## TiCo<sub>4</sub>Ge<sub>3</sub> (I4/mmm)
PBEsol results
compression modulus: 182 GPa